one nitrogen atom introduced into the amorphous TiSi structure, average over simulation cells by r2SCAN on a learned potential's geometries (remark: a learned potential made the glass) => mean hop length along the easiest endless path 1.2 Å
one oxygen atom introduced into the amorphous W₂C structure, average over simulation cells by r2SCAN on a learned potential's geometries (remark: an unconverged hop may be higher; a learned potential made the glass) => mean hop length along the easiest endless path 1.4 Å
an extra F atom in amorphous WN, mean over cells by r2SCAN on a learned potential's geometries (remark: a learned potential made the glass) => mean hop length along the easiest endless path 1.3 Å
one nitrogen atom introduced into the amorphous Ta₂N structure, average over simulation cells by r2SCAN on a learned potential's geometries (remark: exchange with the host's own atoms wasn't searched, and may be easier; a learned potential made the glass) => mean hop length along the easiest endless path 1.6 Å
one carbon atom introduced into the amorphous WSi₂ structure, average over simulation cells by r2SCAN on a learned potential's geometries (remark: a learned potential made the glass) => mean hop length along the easiest endless path 1.2 Å
one chlorine atom introduced into the amorphous Ru₅₀Ta₅₀ structure, average over simulation cells by r2SCAN on a learned potential's geometries (remark: an unconverged hop may be higher; a learned potential made the glass) => mean hop length along the easiest endless path 1.5 Å
one chlorine atom introduced into the amorphous Ti₃₇Al₂₇C₃₆ structure, average over simulation cells by r2SCAN on a learned potential's geometries (remark: a learned potential made the glass) => mean hop length along the easiest endless path 1.3 Å
an extra O atom in amorphous W2N, mean over cells by r2SCAN on a learned potential's geometries (remark: one hop may have a higher saddle; a learned potential made the glass) => mean hop length along the easiest endless path 1.4 Å